Computed values

Crystal; Case; Functional; Remark; Bader charge of C (ground state) [e]; Bader charge of C (with the core hole, counting its charge) [e]; Adsorbate's gain of Bader electrons with the core hole (which overstates the charge transfer); Range of the initial-state C 1s shifts over the like atoms (highest less lowest) [eV]
α-cristobalite SiO2(101) with 4.9 Q³ silanols/nm²; "C atom (in C6H15HfO3; bonded to 2 H, O and C; one of 3 alike) of the adsorbed product of the step O-H* + Hf(OEt)4 → O-Hf(OEt)3* + EtOH, at a coverage of 0.61/nm²"; r²SCAN on r²SCAN+rVV10 geometries; the product may have lower forms; 0.54; -0.50; 0.08; 0.13